Computed values

crystal; case; method; remark; Zn 1s XPS binding energy shift (initial-state approximation) referenced to the mean of all Zn sites in the defect-free film [eV]; initial-state ΔBE(Zn 1s) vs. the same atom without the defect [eV]
amorphous InZnO_x (In/Zn = 1/3); "Zn atom (bonded to 4 O; 3.43 Å from the defect) at an O vacancy with one H 3.7 Å away (charge -1; as H on metal; the missing O was bonded to 4 Zn; the metals nearest to the vacant site are Zn at 1.3 Å, Zn at 1.7 Å, Zn at 1.7 Å, Zn at 2.8 Å and In at 3.3 Å)"; r²SCAN; "not checked against measurements; a learned potential made the glass; it may ionize in a larger cell; metals trap two of the electrons, and in HSE06 such forms are almost never as stable as charge +1; includes a lasting rearrangement of the glass; without the cell's charged background, about 0.2 eV higher per unit of positive charge; with the core hole its sign may differ"; 0.27; 0.04
amorphous In-Zn oxide (In:Zn = 1:2); "Zn atom (bonded to 4 O; 2.53 Å from the defect) at interstitial H (charge -1; as a hydroxyl; nearest metals In at 2.4 Å, Zn at 2.5 Å, Zn at 2.5 Å, In at 2.6 Å and Zn at 3.4 Å)"; r²SCAN; "not checked against measurements; a learned potential made the glass; it may ionize in a larger cell; metals trap two of the electrons, and in HSE06 such forms are almost never as stable as charge +1; without the cell's charged background, about 0.2 eV higher per unit of positive charge; with the core hole its sign may differ"; 0.57; 0.20
amorphous InGaZnO4 of low density (5.24 g/cm³); "Zn atom (bonded to 3 O; to 4 O without the defect; 2.53 Å from the defect) at an O vacancy with one H 2.8 Å away (charge -1; as H on metal; the missing O was bonded to 2 Ga and 2 Zn; the metals nearest to the vacant site are Ga at 1.5 Å, Ga at 1.6 Å, Zn at 2.5 Å, Zn at 2.8 Å and Ga at 3.6 Å)"; r²SCAN; "not checked against measurements; a learned potential made the glass; metals trap two of the electrons, and in HSE06 such forms are almost never as stable as charge +1; without the cell's charged background, about 0.2 eV higher per unit of positive charge; with the core hole its sign may differ"; 0.81; 0.13
amorphous mixed oxide of indium, gallium and zinc in the atomic proportions 1:3:6; "Zn atom (bonded to 5 O; 2.66 Å from the defect) at interstitial H (charge +1; as a hydroxyl; nearest metals Zn at 2.3 Å, Ga at 2.5 Å, Ga at 2.6 Å, Zn at 2.7 Å and Ga at 3.1 Å)"; r²SCAN; "not checked against measurements; a learned potential made the glass; without the cell's charged background, about 0.2 eV higher per unit of positive charge; with the core hole its sign may differ"; 0.37; 0.40
amorphous mixed oxide of indium, gallium and zinc in the atomic proportions 1:4:1; "Zn atom (bonded to 4 O; 3.25 Å from the defect) at interstitial H (charge +1; as a hydroxyl; nearest metals Ga at 2.4 Å, Ga at 2.4 Å, Ga at 2.7 Å, In at 3.1 Å and Ga at 3.1 Å)"; r²SCAN; "not checked against measurements; a learned potential made the glass; without the cell's charged background, about 0.2 eV higher per unit of positive charge; with the core hole its sign may differ"; 0.14; 0.09
amorphous GaZnO_x (Ga/Zn = 1/1); "Zn atom (bonded to 5 O; to 4 O without the defect; 3.19 Å from the defect) at interstitial H (charge -1; as a hydroxyl; nearest metals Ga at 2.5 Å, Zn at 2.6 Å, Zn at 2.8 Å, Zn at 2.8 Å and Ga at 3.1 Å)"; r²SCAN; "not checked against measurements; a learned potential made the glass; metals trap two of the electrons; includes a lasting rearrangement of the glass; without the cell's charged background, about 0.2 eV higher per unit of positive charge; with the core hole its sign may differ"; 0.48; 0.05
amorphous In-Zn oxide (In:Zn = 1:5); "Zn atom (bonded to 5 O; to 4 O without the defect; 2.17 Å from the defect) at interstitial H (charge -1; as a hydroxyl; nearest metals Zn at 2.2 Å, Zn at 2.3 Å, Zn at 2.4 Å, Zn at 2.4 Å and Zn at 2.5 Å)"; r²SCAN; "not checked against measurements; a learned potential made the glass; metals trap two of the electrons, and in HSE06 such forms are almost never as stable as charge +1; includes a lasting rearrangement of the glass; without the cell's charged background, about 0.2 eV higher per unit of positive charge; with the core hole its sign may differ"; -0.27; -0.32
amorphous GaZnO_x (Ga/Zn = 1/2); "Zn atom (bonded to 4 O; 3.43 Å from the defect) at interstitial H (charge +1; as a hydroxyl; nearest metals Zn at 2.2 Å, Ga at 2.5 Å, Zn at 2.5 Å, Zn at 2.9 Å and Ga at 3.0 Å)"; r²SCAN; "not checked against measurements; a learned potential made the glass; without the cell's charged background, about 0.2 eV higher per unit of positive charge; with the core hole its sign may differ"; 0.36; 0.13
amorphous InZnO_x (In/Zn = 1/1); "Zn atom (bonded to 4 O; 3.58 Å from the defect) at an O vacancy holding one H (charge +1; as H on metal; the missing O was bonded to 1 In and 2 Zn; nearest metals Zn at 1.7 Å, Zn at 1.9 Å, In at 2.2 Å, Zn at 3.3 Å and Zn at 3.5 Å)"; r²SCAN; "not checked against measurements; a learned potential made the glass; without the cell's charged background, about 0.2 eV higher per unit of positive charge; with the core hole its sign may differ"; 0.17; 0.07
amorphous GaZnO_x (Ga/Zn = 1/5); "Zn atom (bonded to 4 O; 2.29 Å from the defect) at interstitial H (charge -1; as a hydroxyl; nearest metals Zn at 2.3 Å, Zn at 2.3 Å, Zn at 2.4 Å, Zn at 2.6 Å and Zn at 2.9 Å)"; r²SCAN; "not checked against measurements; a learned potential made the glass; it may ionize in a larger cell; metals trap two of the electrons, and in HSE06 such forms are almost never as stable as charge +1; includes a lasting rearrangement of the glass; without the cell's charged background, about 0.2 eV higher per unit of positive charge; with the core hole its sign may differ"; -0.19; 0.14
amorphous mixed oxide of indium, gallium and zinc in the atomic proportions 2:1:3; "Zn atom (bonded to 4 O; 3.77 Å from the defect) at interstitial H (charge -1; as H on metal; nearest metals In at 1.8 Å, Ga at 1.9 Å, Zn at 2.5 Å, Zn at 3.2 Å and In at 3.3 Å)"; r²SCAN; "not checked against measurements; a learned potential made the glass; usually not the lowest form at this charge; includes a lasting rearrangement of the glass; without the cell's charged background, about 0.2 eV higher per unit of positive charge; with the core hole its sign may differ"; -0.04; -0.03
amorphous GaZnO_x (Ga/Zn = 2/1); "Zn atom (bonded to 4 O; 3.48 Å from the defect) at an O vacancy holding one H (charge +1; as H on metal; the missing O was bonded to 2 Ga and 2 Zn; nearest metals Ga at 2.2 Å, Zn at 2.4 Å, Ga at 2.4 Å, Zn at 2.6 Å and Ga at 3.5 Å)"; r²SCAN; "not checked against measurements; a learned potential made the glass; without the cell's charged background, about 0.2 eV higher per unit of positive charge; with the core hole its sign may differ"; 0.10; 0.37
amorphous mixed oxide of indium, gallium and zinc in the atomic proportions 1:2:1; "Zn atom (bonded to 5 O; 3.85 Å from the defect) at interstitial H (charge +1; as a hydroxyl; nearest metals Ga at 2.4 Å, Ga at 2.5 Å, Zn at 2.9 Å, In at 3.1 Å and Ga at 3.2 Å)"; r²SCAN; "not checked against measurements; a learned potential made the glass; without the cell's charged background, about 0.2 eV higher per unit of positive charge; with the core hole its sign may differ"; -0.19; -0.04
amorphous In-Ga-Zn oxide (In:Ga:Zn = 1:3:2); "Zn atom (bonded to 4 O; to 5 O without the defect; 2.30 Å from the defect) at an O vacancy (charge +2; the missing O was bonded to 1 In, 1 Ga and 2 Zn; nearest metals Ga at 1.9 Å, Zn at 2.3 Å, Zn at 2.3 Å, In at 2.8 Å and Zn at 3.4 Å)"; r²SCAN; "not checked against measurements; a learned potential made the glass; without the cell's charged background, about 0.2 eV higher per unit of positive charge; with the core hole its sign may differ"; 0.55; 0.64
amorphous mixed oxide of indium, gallium and zinc in the atomic proportions 1:1:2; "Zn atom (bonded to 4 O; 3.05 Å from the defect) at an O vacancy (charge +2; the missing O was bonded to 1 Ga and 3 Zn; nearest metals Zn at 1.7 Å, Zn at 2.4 Å, Ga at 2.4 Å, Zn at 3.0 Å and Ga at 3.3 Å)"; r²SCAN; "not checked against measurements; a learned potential made the glass; includes a lasting rearrangement of the glass; without the cell's charged background, about 0.2 eV higher per unit of positive charge; with the core hole its sign may differ"; 0.04; 0.10
amorphous InZnO_x (In/Zn = 2/1); "Zn atom (bonded to 4 O; to 5 O without the defect; 2.23 Å from the defect) at an O vacancy with one H 4.4 Å away (charge -1; as H on metal; the missing O was bonded to 2 In and 2 Zn; the metals nearest to the vacant site are In at 1.8 Å, In at 2.0 Å, Zn at 2.2 Å, Zn at 3.2 Å and In at 3.5 Å)"; r²SCAN; "not checked against measurements; a learned potential made the glass; the structure isn't a minimum in HSE06; it may ionize in a larger cell; metals trap two of the electrons, and in HSE06 such forms are almost never as stable as charge +1; without the cell's charged background, about 0.2 eV higher per unit of positive charge; with the core hole its sign may differ"; 0.44; 0.63
amorphous In-Ga-Zn oxide (In:Ga:Zn = 2:1:2); "Zn atom (bonded to 4 O; 3.25 Å from the defect) at an O vacancy with one H 2.3 Å away (charge -1; as H on metal; the missing O was bonded to 2 In and 1 Zn; the metals nearest to the vacant site are In at 1.6 Å, In at 1.8 Å, Zn at 2.3 Å, Zn at 2.8 Å and Zn at 3.3 Å)"; r²SCAN; "not checked against measurements; a learned potential made the glass; metals trap two of the electrons, and in HSE06 such forms are almost never as stable as charge +1; without the cell's charged background, about 0.2 eV higher per unit of positive charge; with the core hole its sign may differ"; 0.29; 0.14